DFT results

Task: estimate the DFT-r2SCAN result for Ba2MgBi2 (space group Cmc21) (-2.4% uniaxial strain along [010], other dimensions held).
Answer: mean electron mass 0.14 m_e

Q: What does DFT-PBEsol give for ilmenite NiTiO3 (space group R-3)?
A: The mean electron mass is 2.44 m_e.

Task: estimate the DFT-HSE06 result for MgZn4S3Se2 (space group R3m).
Answer: mean electron mass 0.18 m_e

Q: What does DFT (LDA) give for C4H6 (space group C2/m) (-0.75% biaxial strain in the (001) plane)?
A: The mean electron mass is 0.87 m_e.